Computed values

According to r²SCAN+rVV10 with HSE06 band edges, 1L-PtS2 on a Co(10-10) electrode (remark: the sheet didn't stay whole; this method failed a lab check: a barrier's change between two contacts, against spectra) has an electron barrier height of 1.30 eV and a hole barrier height of 1.35 eV.

According to r²SCAN+rVV10 with HSE06 band edges, a Mg(0001)/Ba2ZnO3(010) Schottky contact (remark: this method failed a lab check: a barrier's change between two metals on one substrate) has an electron barrier height of 3.50 eV and a hole barrier height of 0.970 eV.